Within hybrid DFT (HSE06), trigonal K3TlV2O8 (P-3m1) is found to have a calculated band gap of 4.15 eV.
Within hybrid DFT (HSE06), KNbBr6 (I-4) is found to have a calculated band gap of 2.35 eV.
Within hybrid DFT (HSE06), YbHgSn (P63mc) is found to have a calculated band gap of 0.00 eV.
monoclinic K2TaCl6 (P21/c) was studied in r2SCAN+rVV10, where its calculated band gap equals 0.34 eV.
K2MgCdBr6 (P21/m) was studied in DD-RSH-CAM with spin-orbit coupling, where its calculated band gap equals 5.91 eV.
Within hybrid DFT (HSE06), cubic Ba3InO4Cl (P-43m) is found to have a calculated band gap of 4.07 eV.
Within HSEsol, CaZn2P2 (P-3m1) is found to have a calculated band gap of 1.43 eV.
Within an optimally tuned hybrid, tetragonal NaLi4F5 (I4/m) is found to have a calculated band gap of 14.21 eV.
Within hybrid DFT (HSE06), KCa2Cd2P3 (R-3m) is found to have a calculated band gap of 1.28 eV.
Within DFT (r2SCAN), monoclinic La2C2Sb (C2/m) is found to have a calculated band gap of 0.00 eV.
tetragonal Ag2CdO4 (I41/a) was studied in an optimally tuned hybrid with spin-orbit coupling, where its calculated band gap equals 1.83 eV.
Within r2SCAN+rVV10, tetragonal Mn2Zn2As2Te (I-4m2) is found to have a calculated band gap of 0.63 eV.
orthorhombic AlCrO2(OH)2 (Pmc21) was studied in DFT (PBE), where its calculated band gap equals 2.17 eV.
rhombohedral ScAlN2 (R-3m) was studied in r2SCANh, where its calculated band gap equals 1.86 eV.
Within hybrid DFT (HSE06), BaHf(BO3)2 (R-3) is found to have a calculated band gap of 6.61 eV.
PbLuAgF6 (P-6) was studied in hybrid DFT (HSE06), where its calculated band gap equals 5.53 eV.